DFT results

According to VASP (r²SCAN) with the Fermi model, 40 nm of Si with 1×10²¹ cm⁻³ P on 1×10¹⁸ cm⁻³ B, after 0.0012 s at 1120 °C has a distance the dopant is driven in of 2.41 nm, a sheet resistance R_sq of 146 Ω/sq, a junction abruptness of 0.331 nm/decade and an active surface dopant concentration N_s of 23.0 10¹⁹ cm⁻³. At the DFT code (PBEsol) level, the Si junction formed by a 0.5 s drive-in at 1100 °C from a 35 nm layer with 4×10²⁰ cm⁻³ As into a background doping of 1×10¹⁷ cm⁻³ B shows a distance the dopant is driven in of 5.36 nm, a sheet resistance R_sq of 212 Ω/sq, a junction abruptness of 0.480 nm/decade and an active surface dopant concentration N_s of 14.3 10¹⁹ cm⁻³.